Calculated properties

amorphous InGaZnO4 of low density (4.75 g/cm³), Zn atom (bonded to 4 O; 2.31 Å from the defect) at an O vacancy holding one H (charge -1; as H on metal; the missing O was bonded to 1 In and 2 Ga; nearest metals Ga at 1.6 Å, Ga at 1.8 Å, In at 2.3 Å, Zn at 3.2 Å and Zn at 3.2 Å) by LAK on r2SCAN geometries (remark: such values missed their lab check; a learned potential made the glass; metals trap two of the electrons, and in HSE06 such forms are almost never as stable as charge +1) => electric quadrupole interaction constant C_Q(⁶⁷Zn) 43.1 MHz